orthorhombic Cs2Pb2Br3I3 [Pmmm, No. 47], at a pressure of 1 GPa; GGA-PBEsol; directional harmonic mean hole mass ⟨1/m_h*⟩⁻¹: 0.097 m₀
Mg3STe2 [P3m1]; GLLB-SC; directional harmonic mean hole mass ⟨1/m_h*⟩⁻¹: 0.540 m₀
NaAgLi2H8N4 [C2], +2.4% uniaxial strain along [001]; vdW-DF2; directional harmonic mean hole mass ⟨1/m_h*⟩⁻¹: 1.732 m₀
tetragonal Mg2GaVP4 [I-4, No. 82]; r2SCAN meta-GGA (remark: doubtful: the gap is so narrow that the bands may be inverted); directional harmonic mean hole mass ⟨1/m_h*⟩⁻¹: 0.493 m₀
cubic Zn4SnSiO8 [F-43m, No. 216]; GGA-PBE (remark: doubtful); directional harmonic mean hole mass ⟨1/m_h*⟩⁻¹: 2.295 m₀
AgGaSeS [I212121], -2% biaxial strain in the (001) plane; GLLB-SC; directional harmonic mean hole mass ⟨1/m_h*⟩⁻¹: 0.335 m₀
tetragonal Sc2TaVO8 [I-4, No. 82]; r2SCAN meta-GGA; directional harmonic mean hole mass ⟨1/m_h*⟩⁻¹: 2.250 m₀
monoclinic ordered Ge1.5Si1.5N4 [Pm, No. 6]; GGA-PBEsol; directional harmonic mean hole mass ⟨1/m_h*⟩⁻¹: 1.216 m₀
rhombohedral Li2NbVF6 [R3, No. 146], applied [0001]–[11-20] shear of +2.25%; DFT-LDA (remark: doubtful); directional harmonic mean hole mass ⟨1/m_h*⟩⁻¹: 2.804 m₀; strain-induced change in total energy: 0.726 meV atom⁻¹; shear stress τ: 1.036 GPa
rhombohedral ScAlIn2O6 [R3, No. 146], +2.4% (10-10) biaxial strain, out-of-plane dimension fixed; GGA-PBEsol (remark: doubtful); directional harmonic mean hole mass ⟨1/m_h*⟩⁻¹: 2.180 m₀
orthorhombic GeTiO4 [Pmn21, No. 31], in the GeSiO4 lattice; DFT-LDA; directional harmonic mean hole mass ⟨1/m_h*⟩⁻¹: 1.972 m₀
orthorhombic ordered Ga0.75Al0.25Sb [Amm2, No. 38], at a pressure of 1.5 GPa; GGA-PBEsol; directional harmonic mean hole mass ⟨1/m_h*⟩⁻¹: 0.062 m₀
defect chalcopyrite ZnGa2S4 [I-4, No. 82], +1% biaxial strain parallel to (001); r2SCAN meta-GGA; directional harmonic mean hole mass ⟨1/m_h*⟩⁻¹: 0.496 m₀; strain-induced change in total energy: 0.772 meV atom⁻¹; average of the two in-plane principal stresses (tension taken as positive): 0.684 GPa
orthorhombic Mg2Cd3Hg3Te8 [P222, No. 16]; r2SCAN meta-GGA; directional harmonic mean hole mass ⟨1/m_h*⟩⁻¹: 0.193 m₀
tetragonal Sr2HfSnO6 [I4/m, No. 87]; PW91 (remark: doubtful); directional harmonic mean hole mass ⟨1/m_h*⟩⁻¹: 2.342 m₀
trigonal TlAu3O2 [P-3m1, No. 164]; GGA-PBE; directional harmonic mean hole mass ⟨1/m_h*⟩⁻¹: 0.726 m₀; C11: 30.17 GPa; C12: 22.61 GPa; C13: 10.56 GPa; C33: 13.94 GPa